First-principles data

α-Al<sub>2</sub>O<sub>3</sub>, Ni<sub>Al</sub> center, charge -2, spin 1/2, about C1 symmetry, nucleus: O with 3 Al at 1.79 to 1.88 Å and 1 Ni at 1.97 Å, 1.97 Å from the atom with the most spin
functional: DFT-HSE06
isotropic ¹⁷O hyperfine coupling a: -19.9 MHz
axial ¹⁷O hyperfine coupling b (A∥ = a + 2b): -4.36 MHz
quadrupole coupling eQVzz/h of ¹⁷O: 1.83 MHz
field-gradient asymmetry η: 0.78
net spin on the atom (in its Voronoi cell): 0.018 electrons
net s spin on the atom (in its PAW sphere): 0.002 electrons

polar orthorhombic HfO<sub>2</sub> (Pca2<sub>1</sub>), Y<sub>Hf</sub>-La<sub>Hf</sub> associate, charge -1, spin 1/2, about C1 symmetry, nucleus: O with 1 Hf at 2.06 Å, 1 O at 2.12 Å, 1 Y at 2.23 Å and 1 La at 2.29 Å, with the most spin
functional: DFT-HSE06
remark: this charge is never the stable one; the electron may be partly the host's own
isotropic ¹⁷O hyperfine coupling a: -57.2 MHz
axial ¹⁷O hyperfine coupling b (A∥ = a + 2b): -91.6 MHz
quadrupole coupling eQVzz/h of ¹⁷O: -9.79 MHz
field-gradient asymmetry η: 0.14
net spin on the atom (in its Voronoi cell): 0.560 electrons
net s spin on the atom (in its PAW sphere): 0.011 electrons